Simulation summary

When the reaction Zn* + Cl* + C2H6(g) → Zn(C2H5)* + HCl(g) at a top Zn atom (originally bonded to 4 Cl) on (100) crystal face of the δ form of ZnCl2 (1.82 nm² cell) is calculated with r²SCAN+rVV10 (remark: not checked against measurements), the ligand uptake energy (negative = exothermic) is 2.22 eV.
We ran HSE on the point defect As_Hf in m-HfO2 (net spin 1 μB at charge -4 and 0 μB at charge -5) (remark: it has rearranged away from the named sites; one charge is never the lowest (negative U); the host also self-traps holes; such values missed their lab check) and found that its PL band width W(0 K) for hole capture by the -5 state is 0.45 eV.
We ran B2GP-PLYP-D3(BJ)//ωB97X-D3(BJ) on the gas-phase dissociative ionization e⁻ + SiH3(NsBu2) → SiH2(NsBu2) + H⁺ + 2 e⁻ (remark: not checked against measurements) and found that its thermochemical threshold at 0 K is 17.26 eV.
When the reaction Mo(C6H6)2* → Mo(cyclo[CCHCHCHCHCH])(C6H6)* + H* on Mo(110) precovered with 1.7 C6H6 per nm² (1.75 nm² cell) is calculated with harmonic transition-state theory on RPBE//rev-vdW-DF2 (remark: may be too fast, as any rise to the separated fragments isn't counted; the reactant is unbound in this method, so this means little), the log10 k_fwd (s⁻¹) at 200 °C is 6.9, the log10 k_fwd (s⁻¹) at 300 °C is 7.9 and the log10 k_fwd (s⁻¹) at 400 °C is 8.7.
When a C atom (in CHO2; bonded to 2 O, and to Ru of the surface) of reacted HCOOH (split into CHO2 (on Ru) and H (on Ru)) on bare Ru(0001) (coverage 0.99 per nm²) is calculated with r²SCAN on r²SCAN+rVV10 geometries (remark: other products may be lower), the ground-state Bader charge of C is 1.29 e, the q_Bader(C) with the core hole (hole charge included) is 0.34 e and the Bader electrons gained by the adsorbate upon core-hole creation (overestimates the charge transfer) is 0.99.
We ran r²SCAN-D4//PBE0-D3(BJ) on the gas-phase reaction GaF3(OH2) → GaF3 + H2O (remark: this method missed its lab check) and found that its BDE_298 is 105.9 kJ mol⁻¹.
We ran r²SCAN+rVV10//rev-vdW-DF2 on dissociation of adsorbed CH3C(CH2)NH2 into CH2C(CH2)NH2* and H* on Si-terminated CoSi2(111) (remark: not checked against measurements) and found that its energy of reaction with all species adsorbed separately is -0.30 eV.
We ran r²SCAN-D4//ωB97X-D3(BJ) on the gas-phase reaction e + Sc(NCO)3 → NCO⁺ + Sc(NCO)2 + 2e (remark: not checked against measurements) and found that its thermochemical threshold at 0 K is 16.93 eV.
We ran ωB97M-V//ωB97X-D3(BJ) on dissociative electron attachment to gas-phase WOCl4(C2H4) producing WOCl4⁻ and C2H4 (remark: not checked against measurements) and found that its thermochemical threshold at 0 K is -3.57 eV.
When the gas-phase dissociative electron attachment e⁻ + SH(OMe) → SH⁻ + OCH3 is calculated with CCSD(T)//ωB97X-D3(BJ) (remark: not checked against measurements), the thermochemical threshold at 0 K is 0.29 eV.
We ran r²SCAN+rVV10 on a 2-atom Ir cluster on bare α-MoO3(010) (lowest form found, unreacted with the surface) (remark: this method missed its lab check) and found that its cluster binding energy per atom vs. separated adatoms on the surface (positive = bound) is 0.31 eV, its adatom detachment energy (one atom, final state an isolated adatom) is 0.62 eV, its excess energy per atom relative to the bulk metal is 2.97 eV and its energy released per atom on forming the adsorbed cluster from free gas-phase atoms (positive if exothermic) is 4.61 eV.
When the gas-phase protolysis RhCl3 + HCOOH → Rh(HCOO)Cl2 + HCl is calculated with PW6B95-D3(BJ)//ωB97X-D3(BJ) (remark: the same calculation in ωB97M-V missed its lab check on activation energies; a ground state's spin is unsure), the TS enthalpy relative to isolated reactants (triplet surface, T = 298 K) is -12.2 kJ mol⁻¹.
When Ta-site Rh in amorphous Ta39Al14N47 (mean over sites) is calculated with PBEsol on r²SCAN geometries (remark: not checked against measurements; a learned potential made the glass), the substitution energy relative to bulk Rh and bulk Ta is 1.64 eV.
When one NH3 molecule in organosilicate glass (SiCOH) with two methyl groups to three Si (modelled as Si27C18O45H54) (at one cell's bottleneck, centred 1.89 Å from the nearest atom of the undisturbed glass, closest contact H to H 1.87 Å) is calculated with transition-state theory on r²SCAN+rVV10 (remark: not checked against measurements; the glass is a bond-switching model; a lower path may be missing; uncertain by an order of magnitude or more; a real film may be far more permeable), the cell-specific log10 permeability (mol/(m s Pa), dilute gas, T = 25 °C) is -23.2, the cell-specific log10 permeability (mol/(m s Pa), dilute gas, T = 200 °C) is -20.3 and the cell-specific log10 permeability (mol/(m s Pa), dilute gas, T = 400 °C) is -18.7.
We ran PBEsol (partly with r²SCAN force constants) + T-matrix and Boltzmann transport on the point defect O_N in beta-Si3N4 (P6_3/m, No. 176) (2c (on the threefold axis) N site, charge -1, no free-carrier scattering, 1e20 defects/cm³, averaged over directions) (remark: the same calculation in r2SCAN missed its lab check on dopants that give free carriers; the defect's scattering is probably a little low; this method makes the pure crystal's conductivity far too high) and found that its κ_L at 200 K is 137 W m-1 K-1, its κ_L at 400 K is 70.2 W m-1 K-1 and its κ_L at 600 K is 48.2 W m-1 K-1.
We ran r²SCAN on an O atom (bonded to 2 In and 2 Zn; 3.63 Å from the defect) at an O vacancy (charge 0; the missing O was bonded to 3 In and 1 Zn; nearest metals Zn at 1.6 Å, In at 1.6 Å, In at 2.3 Å, In at 2.5 Å and Ga at 3.6 Å) in InGaZnO4 in the amorphous phase (remark: such values missed their lab check; a learned potential made the glass; the sign means little, as η is near 1) and found that its C_Q(¹⁷O) is 2.70 MHz and its EFG tensor asymmetry is 0.95.
We ran RPBE at r²SCAN's lattice on the point defect O_N in GaN (charge +1, C3v symmetry, local vibrational mode: the 2nd highest of 2, in a phonon gap) (remark: its lab check passed, but had no case like this) and found that its ω_harm is 425 cm-1.
When a cluster of 4 molybdenum atoms on a silanized, (101)-oriented α-cristobalite SiO2 substrate with 2.4 trimethylsilyloxy and 2.4 OH groups per square nanometre (lowest flat-lying form) is calculated with r²SCAN+rVV10 (remark: may include a change of the surface itself; an atom lies within the surface; the flat form may be barely stable, or a saddle; the flat form isn't level), the minimum Mo–Mo distance within the cluster is 2.24 Å, the closest contact with a surface H atom is 1.98 Å, the sum of the Bader charges of the cluster atoms is 1.00 e, the μ_spin(cluster), Hirshfeld is 0.0 μB and the binding energy of the cluster to the surface, relative to the free cluster in the same frozen geometry (positive if bound) is 1.66 eV.
When the reaction Ni(tmeda)Cl* → NiCl* + tmeda* on Si-terminated NiSi2(111) (tmeda: tetramethylethylenediamine) is calculated with harmonic transition-state theory on RPBE//rev-vdW-DF2 (remark: the barrier may be far too high, as the path may not begin at the reactant's lowest pose), the log10 k_fwd (s⁻¹) at 200 °C is 4.8, the log10 k_fwd (s⁻¹) at 300 °C is 6.2, the log10 k_fwd (s⁻¹) at 400 °C is 7.2 and the log10 of the reverse rate constant in s⁻¹ at 300 °C, per site at unit coverages is 5.8.
We ran ωB97M-V//ωB97X-D3(BJ) on the dissociation of gaseous ZrO(OH)⁻ into ZrO and OH⁻ (remark: not checked against measurements; a ground state's spin is unsure; spin-contaminated) and found that its ΔE of dissociation at 0 K is 4.62 eV.
We ran PBEsol ΔSCF on r²SCAN+rVV10 geometries on an N atom (in C6H18N3Sn; bonded to 2 C and Sn) of reacted Sn(NMe2)4 (split into C6H18N3Sn (on Ti) and C2H6N (on Ti)) on bare TiN(100) (coverage 0.86 per nm²) (remark: not checked against measurements; other products may be lower; the hole is probably overscreened in this small cell; a charge-transfer final state, so the main line may lie higher) and found that its N 1s binding energy shift with respect to N bound to 2 C and one Sn in gas-phase TDMASn after adding the work function of the adsorbate-free surface is -2.07 eV.
We ran PBE0-D3(BJ) on gaseous B(NH2)3 and found that its distance from the central B to the ligand N atom is 1.426 Å, its IAO charge on the central B is 0.46 e and its atoms-in-molecules (AIM) charge of the central B atom is 2.28 e.
When the reaction O-H* + HfCl4 → O-HfCl3* + HCl at a full inhibitor layer of trimethoxy(propyl)silane (bound by Si(nPr)(OMe)3 + H* → SiC5H13O2* + CH4O; 1.6 per nm²), less one molecule per cell, on amorphous Ta2O5 with 4.7 OH per 100 Å² of surface (1.27 nm² cell, gas at 10 Pa) is calculated with transition-state theory on HSE06-D3(BJ)//r²SCAN+rVV10 (remark: not checked against measurements; one patch of a glass that a learned potential made; the slab has a lower form; with estimated vibrations), the activation energy of the reaction from the adsorbed state, from the local Arrhenius slope at 250 °C is 0.67 eV, the common logarithm of the forward reaction rate coefficient (per second, from the adsorbed state) at 250 °C is 6.6 and the log10 of the reactive sticking probability at 250 °C is 0.0.
When CoO(iPr-amd) adsorbed on Co(0001) (iPr-amd: N,N'-diisopropylacetamidinate) is calculated with optB88-vdW//rev-vdW-DF2 (remark: the same calculation in rev-vdW-DF2 missed its lab check), the reaction energy of formation from solid cobalt and the gases CH4, NH3, H2O and H2 is 5.39 eV.